Simulation summary

1. Sr5MgSe4S2 (space group C2/m, #12): r2SCAN meta-GGA average distance from S to its 6 nearest neighbors 3.010 Å, average distance from Se to its 6 nearest neighbors 3.062 Å
2. Pb6Se3S2 (space group C2/m, #12): r2SCAN meta-GGA average distance from S to its 6 nearest neighbors 2.986 Å, average distance from Se to its 6 nearest neighbors 3.049 Å
3. Pb6S5 (space group C2/m): r2SCAN meta-GGA average distance from S to its 6 nearest neighbors 2.962 Å
4. BaSr2CaS4 (space group P2/m): r2SCAN meta-GGA average distance from S to its 6 nearest neighbors 3.036 Å